Crystal	System	Functional	Remark	Initial-state O 1s binding-energy shift (relative to its element's mean in the defect-free film) [eV]	Initial-state O 1s binding-energy shift (relative to the same atom without the defect) [eV]
low-density a-InGaZnO₄ (ρ = 5.53 g/cm³)	O atom (bonded to 2 Ga and 2 Zn; to 2 Ga and 1 Zn without the defect; 3.15 Å from the defect) at interstitial H (charge +1; as a hydroxyl; nearest metals Zn at 2.5 Å, Ga at 2.5 Å, Zn at 2.5 Å, Ga at 2.7 Å and Zn at 3.0 Å)	r²SCAN	not checked against measurements; a learned potential made the glass; without the cell's charged background, about 0.2 eV higher per unit of positive charge; with the core hole its sign may differ	0.40	0.17